First-principles data

[r2SCAN+rVV10] KY(CO3)2 in R-3: calculated density = 3.01 g/cm^3, ΔE vs. competing phases = 26 meV/atom, cohesive energy per atom = 6.12 eV atom⁻¹
[r2SCAN+U] Co2Cr3O12 in C222: E_form = -1.32 eV atom⁻¹
[DFT-PBE] YMgGa in P-62m: calculated density = 4.46 g/cm^3, ΔE vs. competing phases = -43 meV/atom, cohesive energy per atom = 3.29 eV atom⁻¹, Fermi-level density of states = 0.14 per eV per atom
[DFT-PBE] orthorhombic CaZrO3: calculated density = 4.53 g/cm^3, ΔE vs. competing phases = -21 meV/atom, cohesive energy per atom = 6.79 eV atom⁻¹; vs measured: density = 4.621 g/cm³ (perovskite type, X-ray cell volume)
[DFT (r2SCAN)] Pd6PbTe2 in I4mm: atomic volume = 19.4 Å³ per atom
[DFT (r2SCAN)] GdMgTl2 in P4/mmm: atomic volume = 25.3 Å³ per atom
[r2SCAN+rVV10] NaTlSe2 in R-3m: magnetization M = 0.00 μB/atom
[DFT (r2SCAN)] Y2Sc5Cl10 in Cm: largest atomic magnetic moment = 0.31 μ_B, saturation magnetisation μ_0M_s = 0.01 T, magnitude of the spin polarization at the Fermi level = 34 %, energy advantage of parallel spin alignment over the best alternative arrangement = 3 meV per magnetic atom
[DFT-PBE] K3LuCl6 in R-3: atomic volume = 34.7 Å³ per atom
[DFT (r2SCAN)] Ba(ClO4)2 in Fddd: E_form = -0.74 eV atom⁻¹; vs measured: Ba(ClO4)2 (phase not stated): formation enthalpy = -800 kJ/mol (298.15 K)
[LDA against the same mixture] LiErRh2 in Fm-3m, compare: mixture: LDA decomposition energy (compound minus competing-phase mixture) = 42 meV/atom
[DFT (r2SCAN)] Cu4Zn3 in C2/m: E_form = -0.09 eV atom⁻¹